Computed values

Compound & System & Method & Remark & Result \\
\hline
pristine Ru(0001) & hexanethiol adsorbed, 1.01 nm² supercell & r2SCAN+rVV10 & - & Δμ per cell on adsorption (positive for positive end outward) 0.80 e Å; ΔΦ_ads -1.45 eV; ZPVE contribution to the adsorption energy -0.03 eV; harmonic-limit adsorption entropy at 250 °C, 1 bar -203 J/(mol K) \\
Si(110), with one H on each top Si atom & B2H6 adsorbed, 1.25 nm² cell & r2SCAN+rVV10 & - & Δμ per cell on adsorption (positive for positive end outward) 0.01 e Å; ZPVE contribution to the adsorption energy 0.02 eV; harmonic-limit adsorption entropy at 250 °C, 1 bar -112 J/(mol K) \\
bare Mo(110) & iodoethane adsorbed, 1.12 nm² cell & r2SCAN+rVV10 & - & Δμ per cell on adsorption (positive for positive end outward) 0.52 e Å; ΔΦ_ads -0.87 eV; ZPVE contribution to the adsorption energy -0.02 eV; harmonic-limit adsorption entropy at 250 °C, 1 bar -157 J/(mol K) \\
Mo(CO)6-treated amorphous TiO2 (4.1 OH/nm², Mo(CO)5 adsorbed, CO released) & H2 adsorbed, 1.46 nm² supercell & r2SCAN+rVV10 & one patch of a glass that a learned potential made & Δμ per cell on adsorption (positive for positive end outward) 0.00 e Å; ZPVE contribution to the adsorption energy 0.05 eV; harmonic-limit adsorption entropy at 250 °C, 1 bar -66 J/(mol K) \\
pristine Co(0001) & 3-hexyne adsorbed, 0.84 nm² supercell & r2SCAN+rVV10 & - & Δμ per cell on adsorption (positive for positive end outward) 0.49 e Å; ΔΦ_ads -1.06 eV; ZPVE contribution to the adsorption energy -0.01 eV; harmonic-limit adsorption entropy at 250 °C, 1 bar -204 J/(mol K) \\
amorphous Al2O3 with 7.2 OH/nm² & 3-hexyne adsorbed, 1.11 nm² supercell & r2SCAN+rVV10 & includes a surface proton's move; one patch of a glass that a learned potential made; the slab has a lower form & Δμ per cell on adsorption (positive for positive end outward) 0.05 e Å; ZPVE contribution to the adsorption energy 0.04 eV; harmonic-limit adsorption entropy at 250 °C, 1 bar -166 J/(mol K) \\
a-Si2N2O with mixed termination (1.7 NH2 + 3.4 OH + 3.4 NH per nm²) & Si2H6 adsorbed, 1.18 nm² supercell & r2SCAN+rVV10 & one patch of a glass that a learned potential made; the slab has a lower form & Δμ per cell on adsorption (positive for positive end outward) -0.09 e Å; ZPVE contribution to the adsorption energy 0.04 eV; harmonic-limit adsorption entropy at 250 °C, 1 bar -142 J/(mol K) \\
bare TiC(100) & MoCl5 adsorbed, 1.21 nm² cell & r2SCAN+rVV10 & - & Δμ per cell on adsorption (positive for positive end outward) -0.99 e Å; ΔΦ_ads 1.52 eV; ZPVE contribution to the adsorption energy 0.04 eV; harmonic-limit adsorption entropy at 250 °C, 1 bar -220 J/(mol K) \\
SiO2 (amorphous, dried, strained exposed Si, 1.4 free OH/nm²) & Mo(CO)6 adsorbed, 1.45 nm² supercell & r2SCAN+rVV10 & one patch of a glass that a learned potential made; the slab has a lower form & Δμ per cell on adsorption (positive for positive end outward) -0.05 e Å; ZPVE contribution to the adsorption energy 0.02 eV; harmonic-limit adsorption entropy at 250 °C, 1 bar -177 J/(mol K) \\
TiN(111) with NH adsorbed at full coverage in the would-be N positions of the next layer & butanethiol adsorbed, 0.93 nm² supercell & r2SCAN+rVV10 & - & Δμ per cell on adsorption (positive for positive end outward) -0.15 e Å; ΔΦ_ads 0.28 eV; ZPVE contribution to the adsorption energy 0.03 eV; harmonic-limit adsorption entropy at 250 °C, 1 bar -172 J/(mol K) \\
amorphous Si3N4 with 4.3×10¹⁴ cm⁻² NH2 and 4.3×10¹⁴ cm⁻² NH & bis(2,4-dimethylpentadienyl)ruthenium adsorbed, 1.16 nm² supercell & r2SCAN+rVV10 & one patch of a glass that a learned potential made; the slab has a lower form & Δμ per cell on adsorption (positive for positive end outward) 0.29 e Å; ZPVE contribution to the adsorption energy 0.03 eV; harmonic-limit adsorption entropy at 250 °C, 1 bar -188 J/(mol K) \\
amorphous HfO2 with 6.7 OH per nm² & HfCl4 adsorbed, 1.19 nm² cell & r2SCAN+rVV10 & one patch of a glass that a learned potential made & Δμ per cell on adsorption (positive for positive end outward) -0.92 e Å; ZPVE contribution to the adsorption energy 0.04 eV; harmonic-limit adsorption entropy at 250 °C, 1 bar -185 J/(mol K) \\
pristine Cu(111) & dichlorobis(cyclopentadienyl)hafnium adsorbed, 0.88 nm² supercell & r2SCAN+rVV10 & - & Δμ per cell on adsorption (positive for positive end outward) 0.46 e Å; ΔΦ_ads -0.94 eV; ZPVE contribution to the adsorption energy -0.01 eV; harmonic-limit adsorption entropy at 250 °C, 1 bar -180 J/(mol K) \\
Cl/Si0.5Ge0.5(100)-(2×1) (two Cl per dimer, one on each atom) & methylsilane adsorbed, 1.22 nm² supercell & r2SCAN+rVV10 & one random arrangement of the alloy & Δμ per cell on adsorption (positive for positive end outward) -0.05 e Å; ZPVE contribution to the adsorption energy 0.02 eV; harmonic-limit adsorption entropy at 250 °C, 1 bar -117 J/(mol K) \\
AlN(0001) with 3/4 ML NH2 and 1/4 ML NH3 on the top-layer Al atoms & butanethiol adsorbed, 1.00 nm² supercell & r2SCAN+rVV10 & the polar slab has an unscreened field & Δμ per cell on adsorption (positive for positive end outward) -0.11 e Å; ZPVE contribution to the adsorption energy 0.03 eV; harmonic-limit adsorption entropy at 250 °C, 1 bar -170 J/(mol K) \\
pristine W(110) & acetone adsorbed, 1.13 nm² supercell & r2SCAN+rVV10 & the adsorbed molecule has a nearly broken bond & Δμ per cell on adsorption (positive for positive end outward) 0.40 e Å; ΔΦ_ads -0.65 eV; ZPVE contribution to the adsorption energy 0.00 eV; harmonic-limit adsorption entropy at 250 °C, 1 bar -201 J/(mol K) \\
a-WO3 with 4.1 OH/nm² (W native oxide model) & H2O adsorbed on a full inhibitor layer of (dimethylamino)trimethylsilane (bound by SiMe3(NMe2) + H* → SiC3H9* + C2H7N; 2.7 per nm²), 1.46 nm² supercell & r2SCAN+rVV10 & one patch of a glass that a learned potential made & Δμ per cell on adsorption (positive for positive end outward) -0.10 e Å; ZPVE contribution to the adsorption energy 0.08 eV \\
pristine Ir(111) & tricarbonyl(trimethylenemethane)ruthenium adsorbed, 1.02 nm² supercell & r2SCAN+rVV10 & the adsorbed molecule has a nearly broken bond & Δμ per cell on adsorption (positive for positive end outward) 0.21 e Å; ΔΦ_ads -0.39 eV; ZPVE contribution to the adsorption energy -0.04 eV; harmonic-limit adsorption entropy at 250 °C, 1 bar -206 J/(mol K) \\
amorphous InGaZnO4 with 6.9 OH/nm² & MoO2Cl2 adsorbed, 1.16 nm² supercell & r2SCAN+rVV10 & one patch of a glass that a learned potential made; the adsorbed molecule has a nearly broken bond; the slab has a lower form & Δμ per cell on adsorption (positive for positive end outward) -0.33 e Å; ZPVE contribution to the adsorption energy 0.07 eV; harmonic-limit adsorption entropy at 250 °C, 1 bar -217 J/(mol K) \\
amorphous Ta2O5 with 4.7 OH/nm² & bis(tert-butylimido)bis(dimethylamido)molybdenum adsorbed, 1.27 nm² supercell & r2SCAN+rVV10 & a lower, reacted state exists; crowded by its periodic images; one patch of a glass that a learned potential made; the slab has a lower form & Δμ per cell on adsorption (positive for positive end outward) 0.19 e Å; ZPVE contribution to the adsorption energy 0.13 eV; harmonic-limit adsorption entropy at 250 °C, 1 bar -267 J/(mol K) \\
OH-terminated a-MoO3 (4.1 OH/nm²) as a model for molybdenum native oxide & bis(acetylacetonato)dicarbonylruthenium adsorbed, 1.46 nm² supercell & r2SCAN+rVV10 & one patch of a glass that a learned potential made & Δμ per cell on adsorption (positive for positive end outward) 1.03 e Å; ZPVE contribution to the adsorption energy 0.03 eV; harmonic-limit adsorption entropy at 250 °C, 1 bar -229 J/(mol K) \\
bare WC(0001), ending in W & MoOCl4 adsorbed, 0.88 nm² supercell & r2SCAN+rVV10 & - & Δμ per cell on adsorption (positive for positive end outward) -0.09 e Å; ΔΦ_ads 0.17 eV; ZPVE contribution to the adsorption energy -0.01 eV; harmonic-limit adsorption entropy at 250 °C, 1 bar -174 J/(mol K) \\
hydroxylated monoclinic ZrO2(-111), with 4.5 bridging OH per nm² & (1-ethyl-1,4-cyclohexadiene)(ethylbenzene)ruthenium adsorbed, 1.33 nm² cell & r2SCAN+rVV10 & - & Δμ per cell on adsorption (positive for positive end outward) 0.33 e Å; ZPVE contribution to the adsorption energy 0.02 eV; harmonic-limit adsorption entropy at 250 °C, 1 bar -199 J/(mol K) \\